When −2%-strained Si(111) with a mixed 2:1 H/I termination is calculated with HSE06, the ionisation potential is 5.20 eV and the vacuum level relative to the conduction band minimum is 4.29 eV.